| Formula | System | Method | Remark | Result |
|---|---|---|---|---|
| a-InGaZnO (In:Ga:Zn = 3:1:1) | O atom (bonded to 2 In and 1 Zn; 3.09 Å from the defect) at interstitial H (charge -1; as H on metal; nearest metals In at 1.9 Å, In at 1.9 Å, Ga at 2.7 Å, Zn at 3.0 Å and Zn at 3.0 Å) | r²SCAN | not checked against measurements; a learned potential made the glass; usually not the lowest form at this charge; includes a lasting rearrangement of the glass; without the cell's charged background, about 0.2 eV higher per unit of positive charge; with the core hole its sign may differ | initial-state O 1s binding-energy shift (relative to its element's mean in the defect-free film) -0.35 eV; initial-state O 1s binding-energy shift (relative to the same atom without the defect) -0.17 eV |
| amorphous ternary oxide containing indium and gallium in a mole ratio of 1 to 2 | O atom (bonded to 2 In and 1 Ga; 1.96 Å from the defect) at an O vacancy (charge +2; the missing O was bonded to 1 In and 2 Ga; nearest metals Ga at 1.8 Å, Ga at 2.2 Å, In at 2.7 Å, Ga at 3.5 Å and Ga at 3.5 Å) | r²SCAN | not checked against measurements; a learned potential made the glass; includes a lasting rearrangement of the glass; without the cell's charged background, about 0.2 eV higher per unit of positive charge; with the core hole its sign may differ | initial-state O 1s binding-energy shift (relative to its element's mean in the defect-free film) -0.22 eV; initial-state O 1s binding-energy shift (relative to the same atom without the defect) 0.16 eV |
| a-InGaZnO (In:Ga:Zn = 5:1:3) | O atom (bonded to 3 In and 1 Zn; 3.32 Å from the defect) at interstitial H (charge +1; as a hydroxyl; nearest metals Zn at 2.2 Å, Ga at 2.5 Å, In at 2.7 Å, In at 2.7 Å and In at 2.7 Å) | r²SCAN | not checked against measurements; a learned potential made the glass; the structure isn't a minimum in HSE06; without the cell's charged background, about 0.2 eV higher per unit of positive charge; with the core hole its sign may differ | initial-state O 1s binding-energy shift (relative to its element's mean in the defect-free film) 0.20 eV; initial-state O 1s binding-energy shift (relative to the same atom without the defect) 0.22 eV |
| a-InGaZnO (In:Ga:Zn = 1:1:2) | O atom (bonded to 3 In and 1 Zn; 2.49 Å from the defect) at an O vacancy holding one H (charge -1; as H on metal; the missing O was bonded to 1 Ga and 2 Zn; nearest metals Zn at 1.6 Å, Zn at 1.9 Å, Ga at 2.0 Å, Zn at 2.9 Å and Ga at 3.3 Å) | r²SCAN | not checked against measurements; a learned potential made the glass; it may ionize in a larger cell; metals trap two of the electrons, and in HSE06 such forms are almost never as stable as charge +1; without the cell's charged background, about 0.2 eV higher per unit of positive charge; with the core hole its sign may differ | initial-state O 1s binding-energy shift (relative to its element's mean in the defect-free film) -0.64 eV; initial-state O 1s binding-energy shift (relative to the same atom without the defect) -0.15 eV |
| low-density amorphous InGaZnO4 (5.53 g/cm³) | O atom (bonded to 1 In, 1 Ga and 2 Zn; 2.55 Å from the defect) at interstitial H (charge -1; as H on metal; nearest metals Zn at 1.7 Å, Zn at 1.9 Å, Zn at 2.1 Å, Ga at 2.7 Å and Zn at 2.7 Å) | r²SCAN | not checked against measurements; a learned potential made the glass; usually not the lowest form at this charge; without the cell's charged background, about 0.2 eV higher per unit of positive charge; with the core hole its sign may differ | initial-state O 1s binding-energy shift (relative to its element's mean in the defect-free film) -0.38 eV; initial-state O 1s binding-energy shift (relative to the same atom without the defect) -0.23 eV |
| non-crystalline In2O3 | O atom (bonded to 4 In; 3.69 Å from the defect) at interstitial H (charge -1; as H on metal; nearest metals In at 1.9 Å, In at 1.9 Å, In at 2.7 Å, In at 2.7 Å and In at 3.4 Å) | r²SCAN | not checked against measurements; a learned potential made the glass; usually not the lowest form at this charge; includes a lasting rearrangement of the glass; without the cell's charged background, about 0.2 eV higher per unit of positive charge; with the core hole its sign may differ | initial-state O 1s binding-energy shift (relative to its element's mean in the defect-free film) 0.05 eV; initial-state O 1s binding-energy shift (relative to the same atom without the defect) 0.11 eV |
| a-InGaZnO (In:Ga:Zn = 1:2:1) | O atom (neighbours Ga at 1.84 Å (which has 4 O), Ga at 1.85 Å (4 O), Zn at 1.99 Å (4 O)), quenched, defect-free, sample ID 1 | r²SCAN | not checked against measurements; a learned potential made the glass | initial-state O 1s binding-energy shift (relative to its element's mean in the defect-free film) 0.10 eV |
| a-InGaZnO (In:Ga:Zn = 2:1:1) | O atom (bonded to 2 In and 1 Ga; 3.59 Å from the defect) at interstitial H (charge -1; as a hydroxyl; nearest metals Ga at 2.4 Å, Ga at 2.7 Å, In at 2.7 Å, Ga at 2.8 Å and Ga at 3.1 Å) | r²SCAN | not checked against measurements; a learned potential made the glass; the structure isn't a minimum in HSE06; it may ionize in a larger cell; metals trap two of the electrons, and in HSE06 such forms are almost never as stable as charge +1; without the cell's charged background, about 0.2 eV higher per unit of positive charge; with the core hole its sign may differ | initial-state O 1s binding-energy shift (relative to its element's mean in the defect-free film) 0.36 eV; initial-state O 1s binding-energy shift (relative to the same atom without the defect) 0.40 eV |
| amorphous ternary oxide containing indium and gallium in a mole ratio of 1 to 5 | O atom (bonded to 3 Ga; 2.65 Å from the defect) at interstitial H (charge -1; as H on metal; nearest metals Ga at 1.5 Å, Ga at 2.8 Å, Ga at 3.1 Å, Ga at 3.3 Å and In at 3.4 Å) | r²SCAN | not checked against measurements; a learned potential made the glass; usually not the lowest form at this charge; without the cell's charged background, about 0.2 eV higher per unit of positive charge; with the core hole its sign may differ | initial-state O 1s binding-energy shift (relative to its element's mean in the defect-free film) 0.02 eV; initial-state O 1s binding-energy shift (relative to the same atom without the defect) -0.17 eV |
| amorphous ternary oxide containing indium and zinc in a mole ratio of 1 to 3 | O atom (bonded to 1 In and 3 Zn; 3.49 Å from the defect) at an O vacancy (charge +2; the missing O was bonded to 1 In and 3 Zn; nearest metals Zn at 2.1 Å, In at 2.2 Å, Zn at 2.3 Å, Zn at 2.4 Å and In at 3.4 Å) | r²SCAN | not checked against measurements; a learned potential made the glass; includes a lasting rearrangement of the glass; without the cell's charged background, about 0.2 eV higher per unit of positive charge; with the core hole its sign may differ | initial-state O 1s binding-energy shift (relative to its element's mean in the defect-free film) 0.15 eV; initial-state O 1s binding-energy shift (relative to the same atom without the defect) 0.12 eV |
| amorphous Ga-Zn oxide (Ga:Zn = 1:1) | O atom (bonded to 2 Ga and 1 Zn; 2.93 Å from the defect) at interstitial H (charge -1; as H on metal; nearest metals Ga at 1.6 Å, Zn at 2.4 Å, Ga at 3.0 Å, Ga at 3.2 Å and Zn at 3.3 Å) | r²SCAN | not checked against measurements; a learned potential made the glass; usually not the lowest form at this charge; without the cell's charged background, about 0.2 eV higher per unit of positive charge; with the core hole its sign may differ | initial-state O 1s binding-energy shift (relative to its element's mean in the defect-free film) -0.47 eV; initial-state O 1s binding-energy shift (relative to the same atom without the defect) 0.01 eV |
| amorphous In-Ga-Zn oxide (In:Ga:Zn = 4:1:1) | O atom (bonded to 2 In and 1 Ga; 2.79 Å from the defect) at an O vacancy holding one H (charge +1; as H on metal; the missing O was bonded to 3 In and 1 Ga; nearest metals In at 2.2 Å, In at 2.2 Å, In at 2.3 Å, Ga at 2.4 Å and In at 3.1 Å) | r²SCAN | not checked against measurements; a learned potential made the glass; without the cell's charged background, about 0.2 eV higher per unit of positive charge; with the core hole its sign may differ | initial-state O 1s binding-energy shift (relative to its element's mean in the defect-free film) 0.56 eV; initial-state O 1s binding-energy shift (relative to the same atom without the defect) 0.39 eV |
| non-crystalline Ga2O3 | O atom (bonded to 3 Ga; 2.69 Å from the defect) at interstitial H (charge -1; as H on metal; nearest metals Ga at 1.5 Å, Ga at 2.9 Å, Ga at 2.9 Å, Ga at 3.0 Å and Ga at 3.3 Å) | r²SCAN | not checked against measurements; a learned potential made the glass; usually not the lowest form at this charge; without the cell's charged background, about 0.2 eV higher per unit of positive charge; with the core hole its sign may differ | initial-state O 1s binding-energy shift (relative to its element's mean in the defect-free film) -0.24 eV; initial-state O 1s binding-energy shift (relative to the same atom without the defect) -0.12 eV |
| amorphous In-Ga-Zn oxide (In:Ga:Zn = 1:4:1) | O atom (bonded to 3 Ga and 1 Zn; 3.11 Å from the defect) at an O vacancy holding one H (charge -1; as H on metal; the missing O was bonded to 1 In and 2 Ga; nearest metals Ga at 1.7 Å, In at 1.8 Å, Ga at 2.3 Å, Ga at 3.2 Å and Ga at 3.3 Å) | r²SCAN | not checked against measurements; a learned potential made the glass; metals trap two of the electrons, and in HSE06 such forms are almost never as stable as charge +1; without the cell's charged background, about 0.2 eV higher per unit of positive charge; with the core hole its sign may differ | initial-state O 1s binding-energy shift (relative to its element's mean in the defect-free film) 0.35 eV; initial-state O 1s binding-energy shift (relative to the same atom without the defect) -0.06 eV |
| amorphous In-Ga-Zn oxide (In:Ga:Zn = 5:1:6) | O atom (bonded to 3 In and 1 Zn; 3.19 Å from the defect) at an O vacancy holding two H (charge 0; as two H on metals; the missing O was bonded to 1 In, 1 Ga and 1 Zn; nearest metals Zn at 1.9 Å, Ga at 1.9 Å, In at 2.3 Å, Zn at 3.4 Å and Zn at 3.5 Å) | r²SCAN | not checked against measurements; a learned potential made the glass; with the core hole its sign may differ | initial-state O 1s binding-energy shift (relative to its element's mean in the defect-free film) 0.07 eV; initial-state O 1s binding-energy shift (relative to the same atom without the defect) -0.01 eV |
| a-InGaZnO (In:Ga:Zn = 4:2:3) | O atom (neighbours Ga at 1.93 Å (which has 5 O), Zn at 2.02 Å (5 O), In at 2.24 Å (6 O), In at 2.26 Å (6 O)), quenched, defect-free, sample ID 2 | r²SCAN | not checked against measurements; a learned potential made the glass | initial-state O 1s binding-energy shift (relative to its element's mean in the defect-free film) -0.28 eV |